| formula | space group | case | theory | remark | result |
|---|---|---|---|---|---|
| MgSn2WO6 | R3 | In on Sn's site | r2SCAN+rVV10, against HSE06's band edges | relaxed again to a c axis 12% shorter than its try's | defect's acceptor level, above the valence-band top 0.43 eV; defect's deepest level, from the nearer band edge 0.43 eV |
| Na6HgTe3 | I4/mmm | - | r2SCAN+rVV10 | - | density 4.01 g/cm³; energy above competing phases 36 meV/atom; cohesive energy 2.46 eV/atom |
| Sr5Bi2Te2 | R3 | - | r2SCAN+rVV10 | - | energy of formation -1.49 eV per atom |
| La4Ge2N | I4/mmm | - | RPBE | - | adsorption energy of N by RPBE -0.95 eV |